PBEsol (partly with r²SCAN force constants) + T-matrix and Boltzmann transport gives F on O's site in monoclinic ZrO2 (space group P21/c) (threefold O site, charge +1, no free-carrier scattering, 1e20 defects/cm³, averaged over directions) (remark: the same calculation in r2SCAN missed its lab check on dopants that give free carriers; the host's anharmonic force constants fit less well than usual) a lattice thermal conductivity at 300 K with defect scattering from the mass difference only of 10.7 W/m·K.
PBEsol (partly with r²SCAN force constants) + T-matrix and Boltzmann transport gives a W-on-Al substitution in aluminum nitride AlN (charge +3, no free-carrier scattering, 1e20 defects/cm³) (remark: the same calculation in r2SCAN missed its lab check on dopants that give free carriers; the defect's scattering is probably a little low) a κ_lat perpendicular to c at 300 K of 79.7 W/m·K and a lattice contribution to the thermal conductivity in the c direction at 300 K of 80.6 W/m·K.